Computed values

Compound  Space group  System  Theory  Remark  Work function Φ [eV]
Ti2Ni3Cu3  R32  (10-10) surface, 7.8 Å film  HISS  -  4.3
Au₃SbBi₂  -  slab cut parallel to the (100) plane, thickness ≈ 14 Å, indexed as {11-20} in the underlying hexagonal cell, Pb substituted for the outermost Bi  HISS  doubtful: this k-mesh is coarse for a metal  4.0
Mg3WRh4  I4/mmm  (100) surface, 4.3 Å film  r2SCAN+D3(BJ)-ATM  -  4.0
rhombohedral SrCu₃ (112̄0) surface  R3̄m, rhombohedral  8.3-Å-thick slab  N12-SX  -  3.1
tetragonal Ti₂Pd₂Ag (100) surface  P4/mbm, tetragonal  11.1-Å-thick slab  HISS  -  4.0
tetragonal BaPt₄B₄ (001) surface  I4/m, tetragonal  3.5-Å-thick slab  PBEsol  -  3.9
cubic AgS₂ (001) surface  Pa3̄, cubic  9.2-Å-thick slab  r²SCAN  -  5.2
SrGaSi  P-6m2  (11-20) surface, 4.2 Å film  r2SCAN+rVV10  -  3.5